Simulation summary

A Cl atom (bonded to B, and to Hf of the surface; accepting an H bond from N) of intact adsorbed BCl3 on aminated monoclinic HfO2(001) slab with 3.8 NH2 and 3.8 OH per nm², both in bridge sites (coverage 0.95 per nm²) was studied in HSE06 ΔSCF on r2SCAN+rVV10 geometries (remark: its lab check passed, but had no case like this; the surface is metastable, as it has a lower form), where its binding energy E_b of the chlorine 2p3/2 level with respect to the vacuum level of the surface without adsorbates (calibrated to one measured line) equals 203.62 eV.

Within DFT-r2SCAN, C trapped at a vacancy of Mo in MoN (space group Pnma) (C next to 1 N, host N displaced off the lattice sites) (remark: not checked against measurements) is found to have a vacancy trapping energy of interstitial carbon neglecting zero-point energy (positive when trapping is favorable) of 0.76 eV and a ZPE-corrected binding energy of interstitial carbon to the vacancy (positive for attraction) of 0.74 eV.

A pair made of a N substitutional on O and interstitial H in GaInO4Zn (space group #10) (with its cations ordered, on the O site with 2 Ga + 2 Zn neighbours at a mean 2.03 Å, net spin 1 μB at charge +3 and 0 μB at charge +2, in a metastable form at charge +2) was studied in DFT-r2SCAN (remark: one charge is never the lowest (negative U); the pair isn't bound at some charges; one charge would lose its carrier to a band; such values missed their lab check), where its effective phonon energy at charge +3, +3/+2 configuration coordinate equals 27 meV, its structural relaxation energy of the q = +2 state from the atomic positions of the q = +3 state equals 1.34 eV, its Huang–Rhys factor on the q = +2 potential energy surface, starting from the q = +3 structure equals 37 and its effective phonon energy at charge +2, +3/+2 configuration coordinate equals 33 meV.

Within r2SCAN on HSE06 geometries, a Tc substitutional on Al in α-Al2O3 (space group #167) (charge +3, spin 1/2, about C1 symmetry, nucleus: O with 1 Tc at 1.85 Å and 3 Al at 1.93 to 2.13 Å, 1.85 Å from the atom with the most spin) is found to have an atomic spin population (Voronoi partitioning) of 0.101 electrons.

A neutral Ni-site vacancy in Al3Ni2 (space group #164) (rich limits set by the pure elements or spontaneous vacancies, ignoring other compounds) was studied in DFT-r2SCAN (remark: not checked against measurements), where its formation energy under Ni-rich conditions equals 2.10 eV and its formation energy under Al-rich conditions equals 0.50 eV.

V_S + Cl near the interface of amorphous HfO2 on single-layer WS2 (1.5 Å into the monolayer WS2 from interface 1) was studied in r2SCAN+rVV10 (remark: one site in one model; a metastable level in HSE06; includes a wider rearrangement of the stack; its depth differs with its charge; the same calculation in HSE06 missed its lab check), where its (0/-1) charge transition level above the VBM of monolayer WS2 equals 0.85 eV.

Within RPBE-D3//r2SCAN+rVV10, MeOH adsorbed on hydroxylated monoclinic ZrO2(-111), with 2.3 terminal OH, 2.3 bridging OH and 2.3 H2O per nm² (coverage 0.75 per nm², intact) (remark: not checked against measurements) is found to have an E_ad (negative values indicate attraction to the surface) of -0.90 eV.

Within DFT-r2SCAN, Mn substituting for Si at the coherent interface of C54 TiSi2(001) with O-terminated α-quartz SiO2(0001) (substituting for Si 1.5 Å from the interface plane, one solute atom per 0.59 nm², matched at 1:1 surface cells, rotated by 0.1°, SiO2 strained by -2.9% and -3.4%, with a the shortest axis and c the longest) (remark: not checked against measurements; an idealized interface, with no sites tried inside the SiO2) is found to have a bulk-to-segregation-site energy difference for the solute, substitutional in bulk TiSi2 as reference (negative = exothermic segregation) of -0.65 eV.

Within harmonic transition-state theory on optB88-vdW//rev-vdW-DF2, the reaction Co(tmeda)Cl2* → Co(tmeda)Cl* + Cl* on Co/Si-terminated CoSi2(110) (tmeda: tetramethylethylenediamine) (remark: the same calculation in rev-vdW-DF2 missed its lab check on barriers) is found to have a base-10 logarithm of the forward reaction rate constant in s⁻¹ at 200 °C of 12.2, a base-10 logarithm of the forward reaction rate constant in s⁻¹ at 300 °C of 12.4, a base-10 logarithm of the forward reaction rate constant in s⁻¹ at 400 °C of 12.5, a log₁₀(k_−1/s⁻¹), reverse step, per site with θ = 1 for each reacting adsorbate, T = 300 °C of 7.2 and a common logarithm of the reaction probability per molecule striking the surface from the gas at 300 °C of 0.0.

Within RPBE, an unsaturated bond on a Ge atom bonded to three other Ge atoms, close to the interface of Al2O3 on Ge(001) (0.7 Å into the Ge from interface 1, the upper (001) face of Ge against Al2O3, total charge 0, reaction: Ge-H + H′2 → Ge-H′ + HH′) (remark: one path at one site in one model; an end point may not be fully relaxed; the path dips below its start; not checked against measurements) is found to have an E(initial) w.r.t. isolated passivated site (q = 0) + gas-phase H2 of 0.45 eV.

Si-site Sn at the coincidence heterointerface of CoSi2(111) (Si termination) with Ru(0001) (one solute atom per 0.86 nm², matched at 7:13 surface cells, rotated by 5.2°, Ru strained by 2% and 2%) was studied in DFT-r2SCAN (remark: this method missed its lab check; an idealized interface, with no sites tried inside the Ru; the conductor would break within itself first), where its Rice-Wang change in work of separation per solute atom, solute on the CoSi2 fracture surface (negative if embrittling) equals -1.37 eV and its change in Griffith work of interfacial separation due to the solute, per unit area, solute on the CoSi2 free surface after cleavage equals -0.26 J m-2.

The reaction Hf* + F* + C2H6(g) → Hf(C2H5)* + HF(g) at a top Hf atom (originally bonded to 6 F; already out on the surface, 6.3 Å from its lattice site) on fluorinated monoclinic HfO2(-111), with 18.3 F per nm² (in a rebuilt form of the surface, 1.31 nm² cell) was studied in rev-vdW-DF2//r2SCAN+rVV10 (remark: not checked against measurements; the surface has many rebuilt forms, and lower ones may exist; the surface is metastable, as it has a lower form), where its reaction energy for uptake of the ligand equals 2.33 eV.

Within HSE06+D3(BJ)//r2SCAN+rVV10, 2-atom cobalt nucleus on α-cristobalite SiO2(101) bearing 4.9 single (non-geminal) silanols per nm² (lowest form found, unreacted with the surface) (remark: the same calculation in r2SCAN+rVV10 missed its lab check) is found to have an island binding energy per atom with respect to well-separated adatoms (> 0 if bound) of 0.61 eV, a detachment energy of one atom to an isolated adatom of 1.22 eV and an E_b = (E_slab + n E_atom − E_cluster/slab)/n of 1.20 eV.

C5H5N/bare TiC(100) (coverage 0.82 per nm², intact) was studied in vdW-DF2 (remark: the same calculation in r2SCAN+rVV10 missed its lab check), where its E_ad (negative values indicate attraction to the surface) equals -0.85 eV.

gaseous AlH2(NH2) (name: amidodihydridoaluminium) was studied in binary-encounter-Bethe (BEB) theory on G0W0 levels//ωB97X-D3(BJ) (remark: this method missed its lab check), where its maximum total electron-impact ionization cross section equals 6.77 Å².

Within DFT-r2SCAN, a Li substitutional on Ti in rhombohedral BaO3Ti (remark: this charge state isn't settled) is found to have a m_loc(Li), q = 0, PAW-sphere projection of 0.00 μB.